Simulation summary

## [Cu(H₂NSO₃)(H₂O)₅]⁺(aq), octahedral, doublet, ligand bound by 1 amide N; ligand, in any protonation state: sulfamate
B3LYP-D4/C-PCM with 12 explicit outer waters results
mean bond length from Cu to the ligand's amide N: 2.077 Å
mean Cu–O(water) bond distance: 2.187 Å
number of hydrogen bonds donated to outer-sphere water molecules: 10
n_HB accepted from outer-shell waters: 5